DFT results

Calculations on a surface Ru atom (bonded to 9 Ru, and to Cl of the adsorbate; 1.2 Å below the adsorbate-free surface's top heavy atom; one of 3 alike) beside reacted SiMeCl3 (split into CH3ClSi (on O and Ru) and 2 × Cl (on Ru)) on Ru(0001), with a quarter layer of O in hcp hollows (2×2) (coverage 0.99 per nm²) with PBEsol ΔSCF on r2SCAN+rVV10 geometries (remark: its lab check passed, but had no case like this; other products may be lower) yield a core-level Ru 3d5/2 binding energy (from the Fermi level, calibrated to one measured line) of 279.73 eV and a core-level Ru 3d5/2 binding-energy shift (relative to the substrate's own line) of -0.27 eV.